Calculations on Ti6PdGaN2 in Fm-3m with r²SCAN yield an average QTAIM charge of Ti of 1.34 e, an average QTAIM charge of Pd of -2.18 e, an average QTAIM charge of Ga of -1.73 e and an average QTAIM charge of N of -2.05 e.
Calculations on HfZrFe in C2/m with r²SCAN yield an average QTAIM charge of Hf of 0.62 e, an average QTAIM charge of Zr of 1.06 e and an average QTAIM charge of Fe of -1.67 e.
With r²SCAN, we obtain for VCoAl in Cmcm an average QTAIM charge of V of 0.39 e, an average QTAIM charge of Co of -1.98 e and an average QTAIM charge of Al of 1.58 e.
With r²SCAN, we obtain for ordered Hf0.75Ti0.25Cr2 in P3m1 an average QTAIM charge of Hf of 1.22 e, an average QTAIM charge of Ti of 1.25 e and an average QTAIM charge of Cr of -0.62 e.
With r²SCAN, we obtain for NbPdZn in Cmcm an average QTAIM charge of Nb of 0.56 e, an average QTAIM charge of Pd of -0.75 e and an average QTAIM charge of Zn of 0.19 e.
Calculations on CaFeP4O12 in C2/c with r2SCAN+U yield an average QTAIM charge of Ca of 1.68 e, an average QTAIM charge of Fe of 1.58 e, an average QTAIM charge of P of 3.89 e and an average QTAIM charge of O of -1.57 e.
With r²SCAN, we obtain for Mn4Ni15Ga in P4/mmm an average QTAIM charge of Mn of 0.68 e, an average QTAIM charge of Ni of -0.21 e and an average QTAIM charge of Ga of 0.44 e.
With r²SCAN, we obtain for YNi8In3 in R3m an average QTAIM charge of Y of 1.59 e, an average QTAIM charge of Ni of -0.37 e and an average QTAIM charge of In of 0.45 e.